First-principles data

ωB97M-V//r2SCAN+rVV10 gives the reaction Zr* + F* + Hacnac(g) → Zr(acnac)* + HF(g) (acnac = 4-iminopent-2-en-2-olate) at a top Zr atom (originally bonded to 6 F; already out on the surface, 6.4 Å from its lattice site) on fluorinated (-111) facet of m-ZrO2 carrying 18.0 F per square nanometre (for a reconstructed variant of the surface, lateral cell area 1.33 nm²) (remark: not checked against measurements; includes a rearrangement of the surface; the surface has many rebuilt forms, and lower ones may exist; the surface is metastable, as it has a lower form) a ligand uptake energy (negative = exothermic) of -1.09 eV.